{"compound": "CsB(OH)4·2H2O", "space_group": "Cc", "system": "gap: G0W0", "method": "the Bethe-Salpeter equation (on r2SCAN's bands, from G0W0's gap)", "calculated lowest dipole-allowed excitonic transition energy (using the G_0W_0 gap) [eV]": 8.29}
{"compound": "Li₂(BF₄)(BH₄)", "space_group": "P4̄, #81", "system": "gap: G0W0", "method": "the Bethe-Salpeter equation (on r2SCAN's bands, from G0W0's gap)", "calculated lowest dipole-allowed excitonic transition energy (using the G_0W_0 gap) [eV]": 9.33}
{"compound": "Li2CaNH", "space_group": "P3m1", "system": "gap: G0W0", "method": "the Bethe-Salpeter equation (on r2SCAN's bands, from G0W0's gap)", "calculated lowest dipole-allowed excitonic transition energy (using the G_0W_0 gap) [eV]": 3.03}
{"compound": "NaMgBeF5", "space_group": "C2/c", "system": "gap: G0W0", "method": "the Bethe-Salpeter equation (on r2SCAN's bands, from G0W0's gap)", "calculated lowest dipole-allowed excitonic transition energy (using the G_0W_0 gap) [eV]": 11.04}